Computed values

HSE06 hybrid DFT predicts that In3Ga2P4Sb in R3m (+0.8% biaxial strain in the (0001) plane) has a calculated band gap of 0.00 eV.

DFT-LDA gives VMnSi2 in F-43m a calculated band gap of 0.00 eV.